DFT results

HSE06+D3 gives PtCuSbS₂ (space group P3m1, trigonal) a formation energy of -0.37 eV/atom. DFT-r2SCAN gives Ni3Sn-type Al₃La a shear modulus of 43 GPa and a Young's modulus of 105 GPa. DFT-r2SCAN gives In2TeS4 (space group P42/mcm) a formation energy of -0.49 eV/atom. DFT-r2SCAN predicts that Y₅Se₃ (space group Pnma, orthorhombic) has a density of 5.81 g/cm³, an energy above competing phases of 242 meV/atom, a cohesive energy of 4.80 eV/atom and a states at Fermi level of 0.61 per eV per atom. r²SCAN+rVV10, against HSE06's band edges gives interstitial Ni in Ag2HgGeTe2S2 (space group C2) a defect's donor level, below the conduction-band bottom of 0.22 eV and a defect's deepest level, from the nearer band edge of 0.34 eV. PBEsol, with HSE06's band energies predicts that ZnBaO₂ (space group P3₁21, trigonal) (carriers: electrons) has an acoustic phonons' share of the electrons' resistance, to the nearest 5% of 5 % and an electrons' density-of-states mass on HSE06's bands of 0.39 mₑ. DFT-r2SCAN predicts that the (201) surface plane of SnNi₄La₂Sb₃ (space group P-4m2, tetragonal) (spin-unpolarized) has a surface energy of 1.04 J/m2. DFT-r2SCAN predicts that the (0001) surface plane of OsRe (space group P-6m2, hexagonal) has a surface energy of 3.01 J/m2. r²SCANh gives RhIn₂₆N₂₇ (space group F-43m, cubic) a theoretical band gap of 0.34 eV. DFT-r2SCAN predicts that a Seᵢ center in Co₂FeB (space group Pnma, orthorhombic) (remark: with one B atom pushed out of its site, with the framework broken) has a binding energy of one added Se atom of -3.68 eV. DFT-HSE06 gives V₃NbO₈ (space group Cm, monoclinic) a formation energy of -2.68 eV/atom. DFT-r2SCAN predicts that Sn₂Sr₅P₆ (space group Pbam, orthorhombic) has an electronic permittivity by r2SCAN of 8.52.